First-principles data

We ran a model fitted to full electron-phonon transport (PBEsol, on bands fitted to HSE06's) on MoS2 [P6_3/mmc, hexagonal] and found that its best power factor with holes, as a mean over directions, by a model fitted to full matrix elements is 25 μW/(cm K²).